First-principles data

We ran B2GP-PLYP-D3(BJ)//ωB97X-D3(BJ) on the ionizing collision of an electron with a free HfCl₃(NH₂) molecule producing HfCl₂(NH₂) + Cl⁺ + 2e (remark: not checked against measurements) and found that its minimum energy thermochemically required for the reaction at 0 K is 18.19 eV.
When the gas-phase ion-pair formation e⁻ + Ru(allyl)2(cod) → Ru(allyl)(cod)⁺ + allyl⁻ + e⁻ (cod: 1,5-cyclooctadiene) is calculated with ωB97M-V//ωB97X-D3(BJ) (remark: not checked against measurements), the minimum energy thermochemically required for the reaction at 0 K is 8.18 eV.
When ion-pair production in the gas phase (e + ScF₂ → ScF⁺ + F⁻ + e) is calculated with B2GP-PLYP-D3(BJ)//ωB97X-D3(BJ) (remark: not checked against measurements), the minimum energy thermochemically required for the reaction at 0 K is 9.71 eV.
When the gas-phase dissociative electron attachment e⁻ + InH(NH2)2 → In(NH2)2⁻ + H is calculated with CCSD(T)//ωB97X-D3(BJ) (remark: not checked against measurements), the minimum energy thermochemically required for the reaction at 0 K is 1.17 eV.
We ran B2GP-PLYP-D3(BJ)//ωB97X-D3(BJ) on the gas-phase dissociative electron attachment e⁻ + Si(NMe2)3(OEt) → Si(NMe2)2(OEt)⁻ + NMe2 (remark: not checked against measurements) and found that its minimum energy thermochemically required for the reaction at 0 K is 3.22 eV.
When the gas-phase dissociative electron attachment e⁻ + SiMe2(OEt)2 → SiMe2(OEt)⁻ + OEt is calculated with PBE0-D3(BJ)//ωB97X-D3(BJ) (remark: not checked against measurements; a structure keeps a stray imaginary mode), the minimum energy thermochemically required for the reaction at 0 K is 4.02 eV.
When I-atom loss on electron ionization of gaseous GeI₃ (products: GeI₂⁺ + I + 2 e⁻) is calculated with CCSD(T)//ωB97X-D3(BJ) (remark: not checked against measurements), the minimum energy thermochemically required for the reaction at 0 K is 9.92 eV.
When dissociative electron attachment to gas-phase FeH producing Fe⁻ and H is calculated with PBE0-D3(BJ)//ωB97X-D3(BJ) (remark: not checked against measurements), the minimum energy thermochemically required for the reaction at 0 K is 1.78 eV.
We ran PBE0-D3(BJ)//ωB97X-D3(BJ) on the gas-phase ion-pair formation e⁻ + tBuNH2 → NHtBu⁺ (rearranged) + H⁻ + e⁻ (parent molecule: tert-butylamine) (remark: not checked against measurements) and found that its minimum energy thermochemically required for the reaction at 0 K is 8.47 eV.
We ran ωB97M-V//ωB97X-D3(BJ) on the gas-phase dissociative electron attachment e⁻ + HfCp2F2 → HfCp2F⁻ + F (remark: not checked against measurements) and found that its minimum energy thermochemically required for the reaction at 0 K is 6.16 eV.
We ran PBE0-D3(BJ)//ωB97X-D3(BJ) on the gas-phase dissociative ionization e⁻ + BH3(NMe3) → BH3 + NMe3⁺ + 2 e⁻ (remark: not checked against measurements) and found that its minimum energy thermochemically required for the reaction at 0 K is 9.15 eV.
We ran r2SCAN-D4//ωB97X-D3(BJ) on the gas-phase dissociative electron attachment e⁻ + TaCl2(OMe) → TaCl2⁻ + OCH3 (remark: not checked against measurements; a ground state's spin is unsure) and found that its minimum energy thermochemically required for the reaction at 0 K is 3.72 eV.
When the electron-attachment-induced fragmentation of vapor-phase ZrCl₂Br into ZrCl₂⁻ and neutral Br is calculated with PBE0-D3(BJ)//ωB97X-D3(BJ) (remark: not checked against measurements), the minimum energy thermochemically required for the reaction at 0 K is 3.29 eV.
We ran r2SCAN-D4//ωB97X-D3(BJ) on Cl-atom loss on electron ionization of gaseous HfClBr₃ (products: HfBr₃⁺ + Cl + 2 e⁻) (remark: not checked against measurements) and found that its minimum energy thermochemically required for the reaction at 0 K is 12.81 eV.
We ran r2SCAN-D4//ωB97X-D3(BJ) on the gas-phase dissociative electron attachment e⁻ + MgMe(OH) → Mg(OH) + CH3⁻ (remark: not checked against measurements) and found that its minimum energy thermochemically required for the reaction at 0 K is 2.58 eV.
When dissociative electron attachment to gas-phase CoCl₂(NH₃) yielding Cl⁻ and CoCl(NH₃) is calculated with B2GP-PLYP-D3(BJ)//ωB97X-D3(BJ) (remark: not checked against measurements; spin-contaminated), the minimum energy thermochemically required for the reaction at 0 K is -0.08 eV.
We ran r2SCAN-D4//ωB97X-D3(BJ) on the gas-phase dissociative ionization e⁻ + AsH(NMe2) → AsH + NMe2⁺ + 2 e⁻ (remark: not checked against measurements; a ground state's spin is unsure; the ion is taken intact, though it has a lower isomer) and found that its minimum energy thermochemically required for the reaction at 0 K is 10.83 eV.
We ran PBE0-D3(BJ)//ωB97X-D3(BJ) on the gas-phase dissociative electron attachment e⁻ + Mo(OMe)3 → Mo(OMe)2 + OCH3⁻ (remark: not checked against measurements; a ground state's spin is unsure) and found that its minimum energy thermochemically required for the reaction at 0 K is 2.74 eV.
We ran B2GP-PLYP-D3(BJ)//ωB97X-D3(BJ) on the electron-attachment-induced fragmentation of vapor-phase CF₃SO₃H into CF₂SO₂OH⁻ and neutral F (parent molecule: trifluoromethanesulfonic acid) (remark: not checked against measurements) and found that its minimum energy thermochemically required for the reaction at 0 K is 2.64 eV.
When the gas-phase ion-pair formation e⁻ + GeEt2 → GeEt⁺ + C2H5⁻ + e⁻ is calculated with r2SCAN-D4//ωB97X-D3(BJ) (remark: not checked against measurements), the minimum energy thermochemically required for the reaction at 0 K is 9.66 eV.
We ran r2SCAN-D4//ωB97X-D3(BJ) on H-atom loss on electron ionization of gaseous ZrHCl₃ (products: ZrCl₃⁺ + H + 2 e⁻) (remark: not checked against measurements) and found that its minimum energy thermochemically required for the reaction at 0 K is 10.62 eV.
When dissociative electron attachment to gas-phase RuBr(CO)₃ yielding Br⁻ and Ru(CO)₃ is calculated with PBE0-D3(BJ)//ωB97X-D3(BJ) (remark: not checked against measurements), the minimum energy thermochemically required for the reaction at 0 K is -0.20 eV.
When the electron-attachment-induced fragmentation of vapor-phase TiH₄ into TiH₃⁻ and neutral H is calculated with CCSD(T)//ωB97X-D3(BJ) (remark: not checked against measurements), the minimum energy thermochemically required for the reaction at 0 K is 1.27 eV.
We ran CCSD(T)//ωB97X-D3(BJ) on the gas-phase ion-pair formation e⁻ + MoO2(OMe)2 → MoO2(OMe)⁻ + OCH3⁺ (rearranged) + e⁻ (remark: not checked against measurements; some of this molecule's thresholds have a large triples correction) and found that its minimum energy thermochemically required for the reaction at 0 K is 9.48 eV.